PBEsol ΔSCF on r2SCAN+rVV10 geometries run on bare, unpassivated (-111) surface of the monoclinic polymorph of HfO2, surface Hf atom (bonded to 6 O, and to N of the adsorbate; 0.9 Å below the adsorbate-free surface's top heavy atom) beside reacted SiMe2(NMe2)2 (split into C4H12NSi (on Hf and O) and C2H6N (on Hf)), surface coverage 0.76 nm⁻² (remark: its lab check passed, but had no case like this; other products may be lower; less sure for a transition metal in a compound) finished: core-level Hf 4f7/2 binding-energy shift (relative to the substrate's own line) = 0.25 eV